Simulation summary

r2SCAN meta-GGA predicts that vacancy-assisted Ti migration in RhAl [Pm$\bar{3}$m] (on the Rh sublattice, in a pair with one Rh vacancy) (remark: not checked against measurements; an upper bound; activation energies built on it missed their lab check) has an activation energy for migration in three dimensions of 3.66 eV and a maximum saddle-point energy of the dopant-moving jumps, with the lowest dopant–vacancy pair as zero of 2.50 eV. rev-vdW-DF2 on r²SCAN+rVV10 geometries predicts that one Ti atom on free-standing pristine monolayer 1H-MoS2, at 6% biaxial tension (remark: not checked against measurements; may not be converged; the highest hop lies on one face, not in the crossing) has a barrier to cross the sheet from its most stable binding site of 1.29 eV. TASK gives a Si vacancy near the interface of SiO2 on relaxed Si0.5Ge0.5(001) (8.9 Å into the Si0.5Ge0.5 from interface 2, at a site bonded to 2 Ge + 2 Si) (remark: one site in one model; one charge is only metastable; the same calculation in HSE06 missed its lab check) a +1/0 trap level above the Si$_{0.5}$Ge$_{0.5}$ valence band edge of -0.22 eV. ωB97M-V//ωB97X-D3(BJ) gives gaseous Co(CF3)(CO)4⁺ (cation of: tetracarbonyl(trifluoromethyl)cobalt) a spin multiplicity of the ground state of 2.